Crystal  Case  Theory  Remark  Result
reaction TiCp(NH)* + H* → Ti(NH)* + CpH* on N/Ti-terminated TiN(100)  -  rev-vdW-DF2  this method puts whole depositions too far uphill  reaction energy with each species adsorbed separately 2.19 eV
the reaction Mo(HBr)(NH2)Br3* → Mo(NH2)Br3* + HBr* on Mo/N-terminated β-Mo2N(001)  -  RPBE//rev-vdW-DF2  this method puts whole depositions too far uphill  reaction energy with each species adsorbed separately -0.12 eV
SiBr3* decomposition to SiBr2* + Br* on the Si termination of C49-TiSi2(021) in the a < c < b cell setting  -  r²SCAN+rVV10//rev-vdW-DF2  not checked against measurements  reaction energy with each species adsorbed separately -0.83 eV
H-capped silicon (100)-(2×1) surface, one H on each atom of the dimers  reaction PH2(tBu) → PH(tBu)* + H* (opening one of the surface's Si-Si bonds; PH2(tBu) = (tert-butyl)phosphine), simulation cell cross-section 1.18 nm²  HSE06-D3(BJ)//r²SCAN+rVV10  not checked against measurements  final-state energy with products adsorbed, relative to reactants at infinite separation -0.63 eV
reaction C2H2* → 2 CH* on Si-terminated MnP-type RhSi(011) (axes b < a < c)  -  RPBE//rev-vdW-DF2  not checked against measurements  reaction energy with each species adsorbed separately 1.66 eV
amorphous hydrogenated silicon carbonitride (a-SiCN:H) containing 39 at.% hydrogen (Si36N22C28H54 model)  reaction Si-CH3 + NH3 → Si-NH2 + CH4 of one molecule with one Si-CH3 bond, for one 1.87 Å Si–C bond selected for low transition-state energy, attacked Si coordinated by 2 N and 2 C, leaving C by 3 H and 1 Si, at 109°, 110° and 114° to the breaking bond  r²SCAN+rVV10  this method missed its lab check on reaction energies; the glass is a bond-switching model  overall reaction energy from the separated molecule and glass to the reacted glass and gaseous by-product (negative if exothermic) -0.90 eV
CH3CH2C(a) → CH3CHC(a) + H(a) on the Ru(10-15) facet  -  r²SCAN+rVV10//rev-vdW-DF2  not checked against measurements  reaction energy with each species adsorbed separately -0.55 eV
amorphous InGaZnO4 surface bearing 6.9 OH groups per nm²  reaction O-AlMe2* + H2O → O-AlMe(OH)* + CH4 (co-reactant's ligand exchange; following O-H* + AlMe3 → O-AlMe2* + CH4; the grafted Al is bonded to one O and one OH of the surface), periodic surface cell, 1.16 nm²  r²SCAN+rVV10  not checked against measurements; one patch of a glass that a learned potential made; other bonds change too  ΔE_rxn from the separated reactants to the separated products -0.91 eV; reaction energy excluding product desorption (separated reactants to adsorbed products) -1.08 eV; desorption energy of the gas-phase product 0.17 eV
loss of one H atom from adsorbed CH3CN to the Ni/Si-terminated NiSi(111) surface, leaving CH2CN* and H*  -  RPBE//rev-vdW-DF2  not checked against measurements  reaction energy with each species adsorbed separately -0.03 eV
the reaction Al(N(CH3)2)(Cp)* → Al(Cp)* + N(CH3)2* on Al-terminated Al3Ta(110)  -  RPBE//rev-vdW-DF2  this method puts whole depositions too far uphill  reaction energy with each species adsorbed separately 0.31 eV
clean W(110) surface  reaction C4H12NSi* + H2 → C4H13NSi + H* at a full inhibitor layer of bis(dimethylamino)dimethylsilane (bound by SiMe2(NMe2)2 → SiC4H12N* + C2H6N*; 1.3 per nm²), simulation cell cross-section 1.48 nm²  optB88-vdW//r²SCAN+rVV10  r2SCAN+rVV10 missed its lab check on layers' densities and losses  ΔE_rxn (separated reactants → separated products) 1.45 eV
methylated amorphous SiO2 (a model of SiOCH), with 2.8 Si-CH3 and 1.4 OH per nm²  reaction O-H* + Ru(PhEt)(Et-chd) → O-Ru(Et-chd)(PhEt·H)* (Ru(PhEt)(Et-chd) = (1-ethyl-1,4-cyclohexadiene)(ethylbenzene)ruthenium), 1.45 nm² cell  HSE06-D3(BJ)//r²SCAN+rVV10  not checked against measurements; one patch of a glass that a learned potential made; the slab may have a lower form  final-state energy with products adsorbed, relative to reactants at infinite separation -0.34 eV
amorphous Al2O3 surface model with OH at 7.2 nm⁻² and a bound Mo(C6H6) species produced from Mo(C6H6)2 with loss of C6H6  reaction Mo(C6H6)* + H2 → MoH(C6H6)* + H* (with that H on an atom that held the fragment), simulation cell cross-section 1.11 nm²  rev-vdW-DF2//r²SCAN+rVV10  not checked against measurements; one patch of a glass that a learned potential made; the precursor's own reaction is doubtful; the slab has a lower form  reaction energy from the separated reactants to the adsorbed products, with the surface annealed 0.79 eV
porous organosilicate glass (SiCOH) with two methyl groups to three Si (modelled as Si27C18O45H54)  reaction Si-O + H2 → Si-H + H-O of one molecule with one Si-O bond, at one 1.62 Å bond picked for a low transition state, with the attacked Si bonded to 3 O and 1 C, and the leaving O to 2 Si at an angle of 136° to the bond  r²SCAN+rVV10  this method missed its lab check on reaction energies; the glass is a bond-switching model  energy of the product minus that of the free molecule plus the empty glass 1.30 eV
dissociation of adsorbed AlBrCl into adsorbed AlCl and an adsorbed Br atom on Al-terminated γ-TiAl(110)  -  RPBE//rev-vdW-DF2  this method puts whole depositions too far uphill  reaction energy with each species adsorbed separately 0.17 eV
Mo(CH2CHCHCH2)(a) → Mo(CH2CHCHCH)(a) + H(a) on the Mo(110) facet  -  optB88-vdW//rev-vdW-DF2  this method puts whole depositions too far uphill  reaction energy with each species adsorbed separately -0.29 eV
dissociation of Si2Cl6* into SiCl2SiCl3* and Cl* on Si-terminated hexagonal MoSi2(10-11)  -  optB88-vdW//rev-vdW-DF2  not checked against measurements  reaction energy with each species adsorbed separately -0.82 eV
the reaction SiN(C(CH3)(NCH(CH3)2))(CH(CH3)2)* → iPr-amd* + Si* on Co(0001)  iPr-amd: N,N'-diisopropylacetamidinate  optB88-vdW//rev-vdW-DF2  not checked against measurements  reaction energy with each species adsorbed separately 0.15 eV
cyclo[CH2CH2CHCHCH2CHCHCH](ads) + O(ads) → cyclo[CH2CHCHCH2CHCHCHCH](ads) + OH(ads) on Cu(111)  -  optB88-vdW//rev-vdW-DF2  not checked against measurements  reaction energy with each species adsorbed separately -0.13 eV
amorphous Si3N4 with 4.3 NH2 and 4.3 NH per nm²  reaction [C5H7O2]* + MoOF4 → F* + [C5H7O2]MoOF3 at a full inhibitor layer of acetylacetone (enol) (bound by Hacac + NH2* → C5H7O2* + NH3; 3.4 per nm²), less one molecule per cell,, 1.16 nm² cell  optB88-vdW//r²SCAN+rVV10  not checked against measurements; its edge-sharing tetrahedra may be unusually reactive; one patch of a glass that a learned potential made; the slab has a lower form  final-state energy with products adsorbed, relative to reactants at infinite separation -0.59 eV; ΔE_rxn (separated reactants → separated products) -0.56 eV
the reaction NH3* → NH2* + H* on Ir(111) precovered with 7.8 F per nm²  1.03 nm² cell  optB88-vdW//rev-vdW-DF2  not checked against measurements  reaction energy with each species adsorbed separately 1.26 eV
bare WC(0001), ending in W  reaction HfCl4 → HfCl3* + Cl*, simulation cell cross-section 0.88 nm²  RPBE//r²SCAN+rVV10  not checked against measurements  final-state energy with products adsorbed, relative to reactants at infinite separation -0.82 eV
decomposition of surface-bound Al(C2H5)F2 to surface-bound AlF2 and C2H5 on aluminum-terminated RuAl(100)  -  rev-vdW-DF2  this method puts whole depositions too far uphill  reaction energy with each species adsorbed separately 0.75 eV
otherwise clean Si0.5Ge0.5(001)-2×1, strained to the lattice of Si (−2.0%)  reaction BCl2* → BCl* + Cl* (decomposition of an adsorbed fragment; the group's Cl moves to a surface Si atom that is two bonds from its site, and its B atom bonds to a surface Ge atom that is two bonds from its site) at the two atoms of one dimer (Si-BCl2 and Si-Cl), 2.36 nm² cell  RPBE//r²SCAN+rVV10  not checked against measurements; a state with two lone dangling bonds may have a lower, spin-polarized form; one random arrangement of the alloy  energy of the products relative to the reactants 0.23 eV
reaction Ir(CH3C(O)CHC(CH2)O)(acac)* → Ir(acac)* + CH3C(O)CHC(CH2)O* on Al/Ir-terminated IrAl(110)  acac: acetylacetonate  rev-vdW-DF2  this method puts whole depositions too far uphill  reaction energy with each species adsorbed separately -0.12 eV
loss of one Cl atom from adsorbed CH3Cl to the Al/Rh-terminated RhAl(110) surface, leaving CH3* and Cl*  -  rev-vdW-DF2  not checked against measurements  reaction energy with each species adsorbed separately -1.11 eV
the reaction CH* + O* → OH* + C* on Pt(111)  -  optB88-vdW//rev-vdW-DF2  not checked against measurements  reaction energy with each species adsorbed separately 0.51 eV
loss of one H atom from adsorbed SiH3CH3 to the Co/Si-terminated CoSi(100) surface, leaving SiH2CH3* and H*  -  rev-vdW-DF2  not checked against measurements  reaction energy with each species adsorbed separately -0.27 eV
a-Ta2O5 with an OH site density of 4.7 sites/nm²  reaction EtOH → OEt* + H* (by O-H scission; EtOH = ethanol), simulation cell cross-section 1.27 nm²  HSE06-D3(BJ)//r²SCAN+rVV10  not checked against measurements; one patch of a glass that a learned potential made; the slab has a lower form  final-state energy with products adsorbed, relative to reactants at infinite separation -0.98 eV
a-TiO2 with an OH site density of 4.1 sites/nm²  reaction HfCl4 → HfCl3* + Cl*, simulation cell cross-section 1.46 nm²  r²SCAN+rVV10  not checked against measurements; one patch of a glass that a learned potential made; other bonds change too  final-state energy with products adsorbed, relative to reactants at infinite separation -1.79 eV
fluorinated wurtzite ZnO(10-10), with 11.9 F per nm²  ligand transfer F* + GaCl3 → Cl* + GaFCl2, which hands Cl to a top Zn atom (originally bonded to 4 F and 1 O), 1.34 nm² cell  rev-vdW-DF2//r²SCAN+rVV10  not checked against measurements; a surface atom is also pulled from its site; other bonds change too; the product has a lower form; the surface is metastable, as it has a lower form  ΔE_rxn (separated reactants → separated products) 1.08 eV; desorption energy of the volatile product 2.08 eV
CH3NH* fragmentation step giving CH3* + NH* on an Al3Sc(111) slab with an Al/Sc mixed termination  -  RPBE//rev-vdW-DF2  not checked against measurements  reaction energy with each species adsorbed separately -0.73 eV